Calculated properties

DFT (PBEsol) gives Nb substituting for Ta in Zr2TaWC4 (P2/m) (1 in 4) a DOS within ~0.4 eV of E_F of 0.301 states/eV per atom.